First-principles data

[transition-state theory on ωB97M(2)//PBE0-D3(BJ)] gas-phase reaction Ga(iPr)3 + HF → Ga(iPr)2F + C3H8 (remark: not checked against measurements; the barrier from the reactants' complex may be much higher): log10(k_obs/s⁻¹) under pseudo-first-order conditions, 100 Pa co-reactant, 200 °C = 1.3, log10(k_obs/s⁻¹) under pseudo-first-order conditions, 100 Pa co-reactant, 300 °C = 1.6, log10(k_obs/s⁻¹) under pseudo-first-order conditions, 100 Pa co-reactant, 400 °C = 1.8